Computed values

crystal & space group & theory & result & experiment \\
\hline
Zr2AgCd & P4mm & DFT (r2SCAN) & D_calc 7.93 g/cc; E_hull (compound itself excluded from the hull) 12 meV per atom; cohesive energy per atom 3.95 eV atom⁻¹; Fermi-level density of states 0.54 per eV per atom & - \\
monoclinic Na2Ba3C4N8 & P21/c & r2SCAN+rVV10 & D_calc 3.97 g/cc; E_hull (compound itself excluded from the hull) -20 meV per atom; cohesive energy per atom 5.50 eV atom⁻¹ & - \\
triclinic Al3Ba3N5 & P-1 & DFT (r2SCAN) & D_calc 5.24 g/cc; E_hull (compound itself excluded from the hull) 42 meV per atom; cohesive energy per atom 4.89 eV atom⁻¹ & - \\
trigonal Bi2YLi3 & P-3m1 & DFT (r2SCAN) & D_calc 6.42 g/cc; E_hull (compound itself excluded from the hull) -14 meV per atom; cohesive energy per atom 3.05 eV atom⁻¹; Fermi-level density of states 0.01 per eV per atom & - \\
tetragonal CdBaAsH & P4/nmm & r2SCAN+rVV10 & D_calc 5.94 g/cc; E_hull (compound itself excluded from the hull) 21 meV per atom; cohesive energy per atom 3.02 eV atom⁻¹ & - \\
tetragonal Pd3Ge & I4/mcm & DFT (r2SCAN) & D_calc 10.93 g/cc; E_hull (compound itself excluded from the hull) 21 meV per atom; cohesive energy per atom 4.46 eV atom⁻¹; Fermi-level density of states 0.15 per eV per atom & - \\
orthorhombic strontium digermanide & - & r2SCAN+rVV10 & D_calc 4.85 g/cc; E_hull (compound itself excluded from the hull) 24 meV per atom; cohesive energy per atom 3.93 eV atom⁻¹ & - \\
tetragonal Ta4N5 & I4/m & DFT-PBEsol & D_calc 13.30 g/cc; E_hull (compound itself excluded from the hull) 29 meV per atom; Fermi-level density of states 0.17 per eV per atom & - \\
Sr2Rh3Sb & R-3m & DFT (r2SCAN) & D_calc 8.20 g/cc; E_hull (compound itself excluded from the hull) 22 meV per atom; cohesive energy per atom 4.33 eV atom⁻¹; Fermi-level density of states 0.51 per eV per atom & - \\
hexagonal InLuO3 & P63cm & r2SCAN+rVV10 & D_calc 8.36 g/cc; E_hull (compound itself excluded from the hull) 33 meV per atom; cohesive energy per atom 6.04 eV atom⁻¹ & density 8.3 g/cm³ \\
tetragonal BeZnTe2 & I-42d & r2SCAN+rVV10 & D_calc 5.46 g/cc; E_hull (compound itself excluded from the hull) 6 meV per atom; cohesive energy per atom 3.14 eV atom⁻¹ & - \\
monoclinic SrCuSe2O6 & C2/c & r2SCAN+U & D_calc 4.39 g/cc; E_hull (compound itself excluded from the hull) -7 meV per atom & - \\